{"compound": "monoclinic Pb2HgSnTeSe3", "space_group": "Pm", "method": "HSE06", "remark": "doubtful: it includes the strain energy of another functional's geometry", "mixing energy relative to Pb2HgSnTe4 and Pb2HgSnSe4 in the P2/m structure [meV per atom]": -10.31}